DFT results

At the r2SCAN+rVV10 level, the reaction Ni(C2H5)* + Cl* → NiCl(C2H5)(g) at the added Ni atom (originally bonded to 4 Cl) on NiCl2(10-14) with one added NiCl2 unit (in-plane supercell area: 1.44 nm2) (remark: not checked against measurements; another spin state is close in energy) shows an etch product desorption energy of 1.88 eV.

According to r2SCAN on HSE06 geometries, a boron–fluorine defect pair (B_Ga–F_i) in wurtzite GaN [P63mc, no. 186] (charge 0, spin 1/2, about Cs symmetry, nucleus: Ga with 4 N at 1.90 to 1.94 Å, 1.9 Å from the atom with the most spin, mean of 2 alike) (remark: the isotropic part lacks core polarization; in a test radical the isotropic part was over 25% off the all-electron value) has a gallium-69 contact hyperfine constant of -60.0 MHz and an axial hyperfine coupling constant b of ⁶⁹Ga (with A∥ = a + 2b) of 1.23 MHz.

At the TASK level, a near-interface Ga dangling bond (three N neighbours) with an extra S, Si3N4 on polar-face GaN (0.6 Å from the Si3N4/Ga-face GaN(0001) interface (interface 1), on the GaN side) (remark: one site in one model; a metastable level in HSE06; a lower structure may be missing; the passivant also bonds to other atoms; the same calculation in HSE06 missed its lab check) shows an E(0/-1) − E_V, with E_V of GaN of 1.00 eV.

According to r2SCAN meta-GGA, iron on the boron sublattice at the B-core 90° Shockley partial dislocation in AsB [F-43m, no. 216] (Burgers vector 1/6⟨112⟩, line along ⟨110⟩, glide plane (111), core structure: glide set, with the double-period reconstruction, one defect per 13.5 Å of line) (remark: this method missed its lab check in Si; the clean dislocation would itself be charged) has a segregation energy from the bulk (charge state -1) to the dislocation core (charge state 0), Fermi level at mid-gap, sign chosen so that positive means attraction of 1.36 eV.

According to optB88-vdW//rev-vdW-DF2, the reaction CH3CH2OH* → CH3CH2O* + H* on Ir(111) precovered with 7.8 Cl per nm² (1.03 nm² cell) (remark: the same calculation in rev-vdW-DF2 missed its lab check on clean surfaces' barriers; the layer rearranges into a higher form than its reference, and a lower one may exist; the search may have missed a lower arrangement of the layer) has a barrier height from the adsorbed reactant to the transition state of 1.40 eV, a reverse barrier height, E_b,rev, from products at infinite separation on the surface of 0.46 eV, an apparent activation energy relative to the gas-phase reactant of 0.60 eV and a TS energy shift, covered minus clean surface, gas-referenced of 0.67 eV.

According to HSE06 hybrid DFT, Co on B's site in BN [F-43m] (net spin 1 μB at charge +1 and 2 μB at charge 0) has a mass-weighted atomic displacement between the relaxed +1 and 0 charge states of 0.76 amu^½ Å and a maximum displacement of any atom between the q = +1 and q = 0 geometries of 0.09 Å.

According to ωB97M-V/C-PCM//B3LYP-D4, aqueous-phase rupture of the Si–Ge linkage in Si(GeH3)3-GeH3, a cluster mimicking SiGe, by OH⁻ in the presence of N(CH3)4⁺ (with 3 extra water molecules treated explicitly, 1 mol L⁻¹ preassembled etchant, via an associative pathway) (remark: this method missed its lab check; the change with temperature is unreliable; ωB97M-V's barriers for Ge and SiGe are far above those from measured etch rates) has a log₁₀(k_TST/s⁻¹) per bond (80 °C, [preassociated etchant] = 1 M) of 4.8.

At the r2SCAN on HSE06 geometries level, an oxygen divacancy (V_O–V_O) in O4SiZr [I41/amd, no. 141] (charge +1, spin 1/2, about C2v symmetry, nucleus: Si with 2 O at 1.65 Å, with the most spin) (remark: the isotropic part lacks core polarization) shows an isotropic hyperfine constant a(²⁹Si) of 34.1 MHz and a ²⁹Si dipolar hyperfine coupling T (A∥ = a_iso + 2T) of -33.7 MHz.

According to r2SCAN meta-GGA, an O atom (bonded to 1 In, 2 Ga and 1 Zn; 3.50 Å from the defect) at interstitial H (charge -1; as a hydroxyl; nearest metals In at 2.4 Å, Ga at 2.5 Å, In at 2.8 Å, In at 2.8 Å and In at 3.2 Å) in a-InGaZnO (In:Ga:Zn = 2:1:1) (remark: not checked against measurements; a learned potential made the glass; it may ionize in a larger cell; metals trap two of the electrons, and in HSE06 such forms are almost never as stable as charge +1; includes a lasting rearrangement of the glass; without the cell's charged background, about 0.2 eV higher per unit of positive charge; with the core hole its sign may differ) has an initial-state contribution to the O 1s binding energy shift from the average over O atoms in the defect-free film of 0.34 eV and an initial-state chemical shift of the O 1s XPS binding energy from the same atom's defect-free value of -0.27 eV.

At the HSE06 on r2SCAN geometries level, an H atom (neighbours In at 1.72 Å (which has 5 O); nearest O at 2.34 and 2.51 Å) at interstitial H (charge -1; as H on metal; nearest metals In at 1.7 Å, Ga at 2.3 Å, Ga at 2.7 Å, Ga at 2.9 Å and Ga at 3.0 Å) in amorphous oxide of In and Ga in the atomic ratio 1:5 (remark: such values missed their lab check, which had only other elements; a learned potential made the glass; usually not the lowest form at this charge; includes a lasting rearrangement of the glass) shows a quadrupolar coupling C_Q(²H) of 0.070 MHz and an electric field gradient asymmetry parameter of 0.09.

According to r2SCAN+rVV10, polar orthorhombic (Pca21) Hf0.5Zr0.5O2 with Al on 3.12% of the cation sites, Gd on 3.12% of the cation sites and compensating vacancies on 1.56% of the O sites (stress-free, one quasi-random Hf15Zr15AlGdO63 cell, single domain, axis 1 the long one and 3 along the polarization as counted from fluorite) (remark: not checked against measurements) has a piezoelectric constant e33 of -1.52 C m⁻², a piezoelectric constant e31 of -1.61 C m⁻², a piezoelectric constant e32 of -1.58 C m⁻², a piezoelectric constant e15 of -0.18 C m⁻² and a piezoelectric constant e24 of 0.77 C m⁻².

At the r2SCAN+rVV10 level, tetragonal (P42/nmc) Hf0.5Zr0.5O2 with Ce on 12.5% of the cation sites (clamped to the polar phase's (111) plane at -2% biaxial strain, in its own lowest orientation, one quasi-random Hf14Zr14Ce4O64 cell) (remark: the tetragonal cell is distorted, and is tetragonal only on average) shows an average Bader charge of Ce of 2.42 e.